PdNiIn2 in Fm-3m; PBEsol; ΔE_f -0.30 eV/atom
LiTiPtAl in F-43m, No. 216; PBEsol; ΔE_f -0.86 eV/atom
ZrPtSn in F-43m, No. 216; r2SCAN; ΔE_f -1.16 eV/atom
Pt5Cu in P4/mmm, No. 123; MS-PBEl; ΔE_f -0.05 eV/atom
Cd2GeSn3Se6 in C2/m; r2SCAN; ΔE_f -0.42 eV/atom
RhPdAs in F-43m, No. 216; PBEsol; ΔE_f -0.38 eV/atom
RbIBr2 in P63/mmc, No. 194; PBEsol; ΔE_f -1.11 eV/atom
ordered Ta1.5Nb0.5WCu in Pmm2, No. 25; PBEsol; ΔE_f 0.04 eV/atom
Ca3STe2 in I4/mmm, No. 139; r2SCAN; ΔE_f -2.03 eV/atom
VNb2CN2 in Amm2, No. 38; RPA@r²SCAN; ΔE_f -0.84 eV/atom
ordered Zr0.25Ti0.75Zn in P4mm, No. 99; TM (remark: doubtful: it includes the strain energy of another functional's geometry); ΔE_f -0.16 eV/atom
ordered HgSi0.75Ge0.25Se in Cm, No. 8; r2SCAN; ΔE_f 0.01 eV/atom
La2AgCu in P4/mmm, No. 123; HSE06; ΔE_f -0.21 eV/atom
MgAg3B in P63/mmc, No. 194; r2SCAN; ΔE_f 0.29 eV/atom
TiSnS2Se2 in Imm2, No. 44; r2SCAN; ΔE_f -0.88 eV/atom
Ag4Al4S5O3 in P1, No. 1; HSE06; ΔE_f -1.29 eV/atom
Ca2AuSi in Fm-3m, No. 225; PBEsol; ΔE_f -0.55 eV/atom
BaMg2CdGa in I4mm; rev-vdW-DF2 (remark: doubtful: it includes the strain energy of another functional's geometry); ΔE_f -0.31 eV/atom
ordered AgGa0.5In0.5S2 in I-4, No. 82; PBEsol; ΔE_f -0.48 eV/atom
ordered Cd0.75Hg0.25Te in Pmm2, No. 25; PET-MAD-S 1.6 (machine-learned potential); ΔE_f -0.49 eV/atom
La3Te2S in P-3m1, No. 164; PET-OMat-S (machine-learned potential); ΔE_f -1.77 eV/atom
ordered SnSe1.25S0.75 in Cm, No. 8; mBEEF; ΔE_f -0.35 eV/atom
CuSiP2 in P-4m2, No. 115; HSE06 (remark: doubtful: it includes the strain energy of another functional's geometry); ΔE_f -0.15 eV/atom
ordered HfTa0.5Nb0.5S2Se2 in C2/m, No. 12; LDA (remark: doubtful: it includes the strain energy of another functional's geometry); ΔE_f -1.22 eV/atom